DFT results

SnPdAuAg(1 1 0) slab in No. 216, 13.8 Å film by PET-OMat-S (machine-learned potential) (remark: doubtful: the cells may differ in a second way, such as a distortion that only some of them made, so their differences needn't come from the stated change) -> E$_{surf}$ 0.6 J/m^2
Pd$_{2}$SeS$_{3}$ in No. 7, isolated sheet, 1 layer by HISS -> computed direct band gap 2.628 eV
BiGaPt$_{5}$ in No. 123, Pb dopant on a Bi site, 1 in 4 by TM -> density of states within about 0.4 eV of the Fermi energy 0.409 states/eV per atom
SiSSe in No. 14, isolated sheet, 3 layers by HSE06+D3 (remark: doubtful: the cell may not be fully relaxed) -> electron affinity χ 3.0 eV